Ga1 In1 O4 Zn1 (space group P2/m, No. 10), F in an interstitial position (F<sub>i</sub>), Ga and Zn ordered in rows, charge +2, spin 3/2, about Cs symmetry, nucleus: In with 6 O at 2.14 to 2.25 Å, 6.61 Å from the atom with the most spin, mean of 2 alike | r2SCAN on HSE06 geometries (remark: the sign means little, as η is near 1) | indium-115 quadrupole coupling constant eQV_zz/h: 137 MHz